tetragonal Ir2RhGa4 [No. 139], neutral hydrogen at an interstitial site, calculated in a cell of 28 atoms | DFT-r2SCAN | displacement d_max of the most displaced host atom: 0.142 Å
In7AlAs5Sb3 [Pm], neutral In interstitial, 32-atom cell | DFT-r2SCAN | displacement d_max of the most displaced host atom: 0.195 Å
cubic Y4FeGa12 [No. 229], neutral yttrium self-interstitial, calculated in a cell of 34 atoms | DFT-r2SCAN | displacement d_max of the most displaced host atom: 3.012 Å
monoclinic BiSAt [No. 11], neutral copper at an interstitial site, calculated in a cell of 24 atoms | r2SCAN+D3(BJ) | displacement d_max of the most displaced host atom: 0.397 Å
monoclinic SnSi3C2Ge2 [No. 5], neutral silicon vacancy (site 2 of 2), calculated in a cell of 32 atoms | DFT-r2SCAN | displacement d_max of the most displaced host atom: 0.643 Å
LaAu10Ag2 [P-1], neutral La interstitial, 26-atom cell | DFT-r2SCAN | displacement d_max of the most displaced host atom: 1.399 Å
Pd5CuIn2 [Pbam], neutral N interstitial, 32-atom cell | DFT-r2SCAN | displacement d_max of the most displaced host atom: 0.140 Å
Hf2IrAl8 [P4/mmm], neutral C interstitial, 33-atom cell | DFT-r2SCAN | displacement d_max of the most displaced host atom: 0.120 Å
orthorhombic Pd11Au4In9 [No. 65], neutral gold self-interstitial, calculated in a cell of 48 atoms | DFT-r2SCAN | displacement d_max of the most displaced host atom: 0.332 Å
orthorhombic WMo2VSe8 [No. 25], neutral tungsten self-interstitial, calculated in a cell of 24 atoms | rVV10 | displacement d_max of the most displaced host atom: 0.164 Å
rhombohedral Co3AuSb12 [No. 148], neutral gold antisite on the antimony site (next to 2 Co), calculated in a cell of 32 atoms | DFT-r2SCAN | displacement d_max of the most displaced host atom: 0.253 Å
triclinic MgAg8Sn2 [No. 2], neutral carbon at an interstitial site, calculated in a cell of 33 atoms | DFT-r2SCAN | displacement d_max of the most displaced host atom: 0.179 Å